Calculated properties

formula; theory; remark; electronic reaction energy [eV]; reaction free energy with each gas at 1 bar (200 °C) [eV]; reaction free energy with each gas at 1 bar (300 °C) [eV]; reaction free energy with each gas at 1 bar (400 °C) [eV]
reaction MoF6(g) + 2 NH3(g) → Mo(s) + N2(g) + 6 HF(g); rev-vdW-DF2; this method missed its lab check, putting depositions too far uphill; 3.12; 0.22; -0.34; -0.89